First-principles data

Within r²SCAN, vacancy-mediated zirconium diffusion in trigonal divanadium nitride (V₂N) (space group P-31m) (on V's site, paired with a vacancy of V) (remark: not checked against measurements) is found to have a solute–vacancy binding energy (positive = attractive) of 0.31 eV.